DFT results

Within MS-PBEl, TaWMo4(100) surface [Cmmm, #65] (4.5 Å film) (remark: doubtful: it includes the strain energy of another functional's geometry) is found to have a surface energy γ of 3.00 J/m^2.
Within DFT-PBEsol, Mo2IrNiGe2(001) surface [P-4m2, #115] (18.9 Å film) is found to have a surface energy γ of 1.70 J/m^2.
The (10-10) surface of AuCoS2 [R-3m] (3.8 Å film) was studied in PET-OMat-S (machine-learned potential), where its surface energy γ equals 0.68 J/m^2.
Within BEEF-vdW, LaZnGa3(001) surface [P21/m, #11] (22.8 Å film) (remark: doubtful: it includes the strain energy of another functional's geometry) is found to have a surface energy γ of 0.88 J/m^2.
Within DFT-r2SCAN, CuGaGe(110) surface [F-43m, #216] (4.1 Å film) is found to have a surface energy γ of 0.86 J/m^2.
Within r2SCAN+rVV10, Zr2TaGe6(001) surface [C222, #21] (20.8 Å film) is found to have a surface energy γ of 1.80 J/m^2.
CsAuClF2(100) surface [C2/m, #12] (9.4 Å film) was studied in DFT-r2SCAN, where its surface energy γ equals 0.21 J/m^2.
Pd3Au3Ga2(10-10) surface [P-62m, #189] (12.2 Å film) was studied in DFT-HSE06 (remark: doubtful: it includes the strain energy of another functional's geometry), where its surface energy γ equals 1.19 J/m^2.
Within PET-OMAD-S (machine-learned potential), orthorhombic Ti3Sn(110) surface (10.0 Å film) is found to have a surface energy γ of 1.57 J/m^2.
Ti4Nb2Mo(001) surface [P-1, #2] (18.1 Å film) was studied in DFT-r2SCAN, where its surface energy γ equals 2.27 J/m^2.
Within EAM (force field), Pt3Ag2(10-11) surface [R-3m, #166] (4.8 Å film) is found to have a surface energy γ of 1.87 J/m^2.
Within DFT-PBEsol, MgV2Rh3(101) surface [P4/mmm, #123] (10.9 Å film) is found to have a surface energy γ of 2.26 J/m^2.
The (100) surface of SrAgTeF [P4/nmm] (4.3 Å film) was studied in DFT-HSE06, where its surface energy γ equals 0.42 J/m^2.
Within optB88-vdW, the (001) surface of FePdSb4 [P21/c] (12.8 Å film) (remark: doubtful: it includes the strain energy of another functional's geometry) is found to have a surface energy γ of 0.79 J/m^2.
TiNiSi(10-10) surface [P-62m, #189] (5.2 Å film) was studied in DFT-r2SCAN, where its surface energy γ equals 2.80 J/m^2.
Within DFT-HSE06, HfNi3Ge2(10-10) surface [P63/mmc, #194] (10.5 Å film) (remark: doubtful: it includes the strain energy of another functional's geometry) is found to have a surface energy γ of 1.77 J/m^2.